Calculated properties

Task: estimate the r²SCAN+U result for calcium cobalt oxide (CaCo2O4) (Pnma).
Answer: mean Bader basin volume (Ca) 10.0 Å³, mean Bader basin volume (Co) 7.4 Å³ and mean Bader basin volume (O) 10.1 Å³

Task: estimate the r2SCAN result for rubidium gold germanide (Rb3AuGe4) (Pmmn).
Answer: gap slope with pressure -40.3 meV/GPa, theoretical gap slope with log volume 0.75 eV, theoretical least direct gap slope with log volume -0.44 eV and hydrostatic bulk modulus 18.7 GPa

Task: estimate the r2SCAN result for barium cyanate (R-3c).
Answer: elastic constant (C11) 125 GPa, elastic constant (C12) 57.9 GPa, elastic constant (C13) 28.9 GPa, elastic constant (C33) 45.4 GPa, elastic constant (C44) 2.5 GPa and elastic constant (C14) 0.5 GPa

Task: estimate the r2SCAN result for Y2Pd4InSi3 (P-4m2).
Answer: shear modulus 41.2 GPa, Young's modulus 112 GPa, Poisson ratio 0.36, density 7.36 g/cm³, hydrostatic bulk modulus 130 GPa and universal anisotropy index 0.70

Task: estimate the r2SCAN result for titanium nickel phosphide (TiNi2P2) (P-3m1).
Answer: reflectance (450 nm) 50 %, reflectance (550 nm) 53 %, reflectance (633 nm) 52 % and reflectance (650 nm) 52 %

Task: estimate the r2SCAN result for the Zr-Mo-Ru compound Zr2MoRu (P4/mmm).
Answer: permittivity at 633 nm (ε1) -2.5 and permittivity at 633 nm (ε2) 21

Task: estimate the r²SCAN+U result for bismuth iron oxide (BiFeO4) (Cmmm).
Answer: sizes of spin moments (with spin-orbit coupling, Fe) 4.00 μB

Task: estimate the r2SCAN result for the 99Ru Mössbauer resonance in Sc-Mg-Zr-Ru compound ScMgZrRu (P4mm).
Answer: isomer shift against Ru metal (Ru) -0.01 mm/s, quadrupole coupling (Ru) 0.07 mm/s, field gradient Vzz (Ru) 0.88 ×10²¹ V/m² and field gradient's asymmetry (Ru) 0.00

Q: What does r²SCAN+rVV10 give for Ac2GeCl2 (P-3m1)?
A: The volume is 31 Å³/atom.

Q: What does r2SCAN give for the Sc-Hf-Ir compound ScHfIr (Pnma)?
A: The colour CIELAB (L*) is 74, the colour CIELAB (a*) is 1, the colour CIELAB (b*) is 4 and the colour CIELAB (C*) is 4.

Task: estimate the r²SCAN+rVV10 result for KHf2S4 (P2/m).
Answer: permittivity at 633 nm (ε1) 4.4 and permittivity at 633 nm (ε2) 0.17

Q: What does r2SCAN give for Rb2HAsO4·6H2O (Cc)?
A: The field gradient Vzz (As) is 9.46 ×10²¹ V/m², the field gradient's asymmetry (As) is 0.29, the quadrupole coupling size (As) is 71.1 MHz and the highest NQR line (As) is 36.1 MHz.

Q: What does r2SCAN give for yttrium iridium zinc silicide (Y2Ir4ZnSi3) (P-4m2)?
A: The field gradient Vzz (Y) is 3.61 ×10²¹ V/m² and the field gradient's asymmetry (Y) is 0.17.

Task: estimate the HSE06 result for C8H16CuN4O2 (P-1).
Answer: sizes of the largest moments within atomic spheres (Cu) 0.69 μB

Q: What does r²SCAN+rVV10 give for La4GeAsSe2 (P2/m)?
A: The formation energy is -1.9 eV/atom.

Q: What does r2SCAN give for scandium bismuth telluride (Sc10Bi3Te3) (P-62m)?
A: The mean Bader charge (Sc) is 1.20 e, the mean Bader charge (Bi) is -2.08 e and the mean Bader charge (Te) is -1.90 e.